Calculated properties

zeta-Fe2N-type W2C, compare: mixture by PBEsol -> PBEsol equilibrium volume 12.30 Å^3/atom, energy of formation ΔE_f (GGA-PBEsol) -0.091 eV per atom; vs measured: W2C (P-3m1): formation enthalpy -26.4 kJ/mol (298 K)
Sr2EuAs4 (space group Fdd2, orthorhombic), compare: elements by PBEsol -> PBEsol equilibrium volume 26.65 Å^3/atom, energy of formation ΔE_f (GGA-PBEsol) -0.994 eV per atom, highest PBEsol on-site magnetic moment 6.69 Bohr magnetons
CrNi4 (space group I4/m, tetragonal), compare: elements by PBEsol -> PBEsol equilibrium volume 10.41 Å^3/atom, energy of formation ΔE_f (GGA-PBEsol) -0.029 eV per atom, highest PBEsol on-site magnetic moment 0.00 Bohr magnetons